crystal; symmetry; system; method; remark; result
wurtzite AlN; P63mc; Al_{i} defect, net spin 1 μB at charge 0 and 0 μB at charge -1, in a metastable form at charge 0; HSE06; -; "offset ΔQ of the potential energy curve minima for charge states 0 and -1 4.10 amu^½ Å; largest single-atom relaxation between charge states 0 and -1 0.43 Å"
decomposition of SiH2I2* to SiHI2* + H* over silicon-terminated Mo3Si(110) with preadsorbed chlorine (8.9 atoms/nm²); -; 1.35 nm² cell; rev-vdW-DF2; "not checked against measurements; it may split as it lands; the surface itself rearranges"; energy change of the surface reaction, each species adsorbed on its own 0.81 eV